Simulation summary

We ran DFT (PBE) on a neutral Ba vacancy in tetragonal BaTiO3 (P4mm) (40-atom cell, from the pure elements) (remark: doubtful) and found that its E_form is 8.4 eV.
When a SnSi5C6(10-10) slab (P31m) (4.8 Å thick film) is calculated with SevenNet-l3i5 (machine-learned potential), the surface formation energy is 2.4 J/m2.
When Ag4Pb2SiGeS8 (C2) is calculated with DFT (LDA), the average DOS within approximately ±0.4 eV of the Fermi level is 0.119 states/eV per atom.
We ran PET-OMat-S (machine-learned potential) on the (100) surface of TaNi3 (Pmmn) (6.4 Å film) and found that its surface formation energy is 2.3 J/m2.
When a Ba3Al2Si2(010) slab (Immm) (10.2 Å thick film) is calculated with vdW-DF-cx, the WF is 1.3 eV.
We ran PBE+D3(BJ) on a sheet of Sb2OTe2 (C2/m) (1 layer) and found that its hole effective mass mh* harmonically averaged over directions is 0.481 mₑ.
When the (100) surface of Co2NiSi6 (Immm) (3.8 Å film) is calculated with DFT (LDA) (remark: doubtful: it includes the strain energy of another functional's geometry), the surface formation energy is 1.9 J/m2.
We ran HSE06@PBE on Na6Cl5Br (P2/m) and found that its theoretical largest Eg near the Fermi energy is 5.999 eV and its theoretical HOMO-LUMO energy gap ΔEHL is 5.999 eV.